Within r²SCAN, Al₂O₃/Al₀.₂₅Ga₀.₇₅N(0001) interface with a nearby nitrogen vacancy (Al₀.₂₅Ga₀.₇₅N (000-1) N-face against Al₂O₃, interface 2, 6.1 Å into Al₀.₂₅Ga₀.₇₅N, site bonded to 1 Al + 3 Ga) (remark: one site in one model; one charge is only metastable; the same calculation in HSE06 missed its lab check) is found to have a transition level above valence band of Al0.25Ga0.75N (0/-1) of 2.97 eV.